Computed values

With r2SCAN+rVV10, we obtain for a rhombohedral Bi2Te2Se(0001)/orthorhombic Cu2HgSiS4(010) junction a work of separation of 0.271 J/m², a shortest distance across of 3.50 Å and an interface dipole of -0.0471 eV. With r2SCAN+rVV10, we obtain for R-3m As(0001) on Fm-3m SrF2(111) (remark: this method failed a lab check: work of separation) a work of separation of 0.235 J/m². With r2SCAN+rVV10, we obtain for W(110) on HfN(001) (rock salt structure) a work of separation of 3.93 J/m², a work of adhesion (at most twice the metal's surface energy) of 3.93 J/m², a contact angle of 89.8 degrees and a spacing of 2.34 Å. Calculations on Cmcm Nb2B3(010) on Fd-3m SrPd2(110) with r2SCAN+rVV10 yield a work of separation of 3.10 J/m², a shortest distance across of 2.54 Å and a contact potential of 0.577 eV. Calculations on an orthorhombic FeAl6(111)/cubic Li(110) junction with r2SCAN+rVV10 yield a work of separation of 1.67 J/m², a shortest distance across of 2.58 Å and a contact potential of 1.07 eV. With r2SCAN+rVV10, we obtain for bilayer MgAl2Te4 (remark: this method failed a lab check: work of separation) a work of separation of 0.227 J/m². Calculations on a cubic GaN(111)A/hexagonal MoTe2(0001) junction, lattice match 2 with r2SCAN+rVV10 yield a work of separation of 0.530 J/m², a shortest distance across of 2.04 Å and an interface dipole of 0.623 eV. Calculations on a cubic Na(100)/tetragonal Ni3P(110) junction with r2SCAN+rVV10 yield a work of separation of 1.36 J/m², a shortest distance across of 2.77 Å and a contact potential of -2.22 eV. Calculations on Fd-3m ZrW2(110) on Im-3m Mo(110) with r2SCAN+rVV10 yield a work of separation of 5.13 J/m², a shortest distance across of 2.63 Å and a contact potential of -0.687 eV. With r2SCAN+rVV10, we obtain for P4/nmm InBi(001) on Pm-3n W(100) a work of separation of 2.56 J/m², a shortest distance across of 2.88 Å and a contact potential of -0.532 eV. With r2SCAN+rVV10, we obtain for a rhombohedral CsGeI3(11-20)/cubic BaSnO3(100) junction, lattice match 2 a work of separation of 0.243 J/m², a shortest distance across of 2.89 Å and an interface dipole of 0.269 eV. Calculations on a W(110) [Im-3m]/tetragonal OsAl2(101) junction, lattice match 3 with r2SCAN+rVV10 (remark: this method failed a lab check: work of separation) yield a work of separation of 4.10 J/m². With r2SCAN+rVV10, we obtain for a cubic BeS(110)/cubic BaSnO3(110) junction a work of separation of 1.38 J/m², a shortest distance across of 1.54 Å and an interface dipole of 1.30 eV. Calculations on P63/mmc LaSeF(10-10) on P4/nmm CaHCl(001) with r2SCAN+rVV10 yield a work of separation of 0.444 J/m², a shortest distance across of 2.19 Å and an interface dipole of -0.726 eV. Calculations on a cubic ScS(100)/cubic Cu(111) junction, lattice match 4 with r2SCAN+rVV10 yield a work of separation of 1.60 J/m², a shortest distance across of 2.56 Å and a contact potential of -2.16 eV. Calculations on a cubic LiF(100)/tetragonal Cu2CdGeSe4(001) junction with r2SCAN+rVV10 yield a work of separation of 0.285 J/m², a shortest distance across of 2.44 Å and an interface dipole of -0.628 eV.